N vacancy near the interface of Si3N4 deposited on the polar faces of Al0.25Ga0.75N, 3.9 Å into the Al0.25Ga0.75N from interface 1, the metal face, (0001), of Al0.25Ga0.75N against Si3N4, total charge +1, reaction: the N vacancy + H2 → 2 H on its cations / HISS (remark: one path at one site in one model; not checked against measurements) / forward barrier 0.17 eV / reverse barrier 2.55 eV / reaction energy (final less initial state) -2.38 eV
the aqueous reaction HF + H16GeO2Si9 (SMILES O[Si]1(O)[SiH]2[SiH2][SiH]3[SiH2][SiH]([SiH2]2)[SiH2][GeH]1[SiH2]3) → H17FGeO2Si9 (SMILES O[Si](O)(F)[SiH]1[SiH2][SiH]2[SiH2][GeH2][SiH2][SiH]([SiH2]2)[SiH2]1), undissociated molecules at 1 mol/L in pure water, no explicit solvent / r2SCAN-D4/SMD//B3LYP-D4 (remark: checked against only a few measurements; the continuum hydrates HF too weakly) / Gibbs energy of reaction at 25 °C -97.2 kJ/mol